Ce4Co6Ge6Mg in Im-3m, No. 229
functional: r2SCAN
calculated density: 7.70 g/cm3
formation energy with respect to competing phases: 70 meV atom⁻¹
cohesive energy per atom: 4.54 eV/atom
total DOS at the Fermi energy: 1.05 per eV per atom

AcCuO2 in R-3m, No. 166
functional: r2SCAN
calculated density: 6.77 g/cm3
cohesive energy per atom: 5.73 eV/atom

TiNb3 in Cmcm
functional: r2SCAN
calculated density: 7.62 g/cm3
formation energy with respect to competing phases: 16 meV atom⁻¹
cohesive energy per atom: 5.98 eV/atom
total DOS at the Fermi energy: 1.35 per eV per atom

β-K2SO4-type Cl4Cs2Zn
functional: r2SCAN+rVV10
calculated density: 3.50 g/cm3
formation energy with respect to competing phases: -22 meV atom⁻¹
cohesive energy per atom: 3.26 eV/atom
lab value: density = 3.329 g/cm³ (pycnometry)

α-alane (AlH3)
functional: r2SCAN
calculated density: 1.49 g/cm3
formation energy with respect to competing phases: -69 meV atom⁻¹
cohesive energy per atom: 2.72 eV/atom
lab value: density = 1.477 g/cm³ (α), cohesive energy = 2.67 eV per atom

CuO2Pt in C2/m, No. 12
functional: r2SCAN
calculated density: 9.03 g/cm3
cohesive energy per atom: 4.17 eV/atom
total DOS at the Fermi energy: 0.035 per eV per atom

Ag2INa2 in R-3m, No. 166
functional: r2SCAN+rVV10
calculated density: 4.76 g/cm3
formation energy with respect to competing phases: 189 meV atom⁻¹
cohesive energy per atom: 2.43 eV/atom
total DOS at the Fermi energy: 0.15 per eV per atom

Au2Si2Sr in I4/mmm, No. 139
functional: PBEsol
calculated density: 8.84 g/cm3
total DOS at the Fermi energy: 0.44 per eV per atom

NaP3Si2 in Cc, No. 9
functional: r2SCAN+rVV10
calculated density: 2.38 g/cm3
cohesive energy per atom: 3.84 eV/atom

BiPb3ScTh3 in R3m, No. 160
functional: r2SCAN
calculated density: 10.08 g/cm3
formation energy with respect to competing phases: 35 meV atom⁻¹
cohesive energy per atom: 4.63 eV/atom
total DOS at the Fermi energy: 0.23 per eV per atom

NaTe in P63/mmc
functional: r2SCAN
calculated density: 3.87 g/cm3
formation energy with respect to competing phases: 32 meV atom⁻¹
cohesive energy per atom: 2.51 eV/atom
total DOS at the Fermi energy: 0.46 per eV per atom

CN2Na2 in C2/m, No. 12
functional: r2SCAN+rVV10
calculated density: 2.27 g/cm3
formation energy with respect to competing phases: -164 meV atom⁻¹
cohesive energy per atom: 4.52 eV/atom